## MgBi2Te4 (space group R-3m), +2.4% shear strain between [0001] and [1-100]
rVV10 results
min. optical phonon freq. at Γ (imag. as negative): 26.84 1/cm

## WGeSi (space group Fdd2)
PET-OMAD-S (machine-learned potential) results
min. optical phonon freq. at Γ (imag. as negative): 135.1 1/cm